Simulation summary

Na3CuO2 (#72) (biaxially strained by -2.4% in the (001) plane) was studied in GGA-PBEsol, where its ΔE vs. the undeformed cell equals 7.051 meV atom⁻¹ and its ⟨σ∥⟩ (tension positive) equals -3.249 GPa.